{"formula": "hexagonal HfB₂ (hafnium diboride)", "sg": "P6/mmm, #191", "case": "Ir diffusion via vacancies, occupying the Hf lattice site, associated with a missing Hf atom", "xc": "r2SCAN", "remark": "not checked against measurements; may not be converged with the cell's size", "binding energy of the solute–vacancy pair (positive values mean binding) [eV]": 0.52}
{"formula": "hexagonal MoP (molybdenum phosphide)", "sg": "P-6m2, #187", "case": "Ir diffusion via vacancies, occupying the P lattice site, associated with a missing P atom", "xc": "PBEsol on r²SCAN geometries", "remark": "not checked against measurements; the host rearranges differently round the pair and the lone vacancy", "binding energy of the solute–vacancy pair (positive values mean binding) [eV]": 0.51}